First-principles data

Task: estimate the r2SCAN result for In4Al2PSb5 [#156] (biaxially strained by -1.5% in the (0001) plane) (remark: without LO-TO splitting).
Answer: highest zone-center phonon frequency 339 cm-1

Q: What does PBEsol give for Pt3Au6ZnHg2 [#35] (biaxially strained by +2% in the (100) plane) (remark: without LO-TO splitting)?
A: The highest zone-center phonon frequency is 169 cm-1.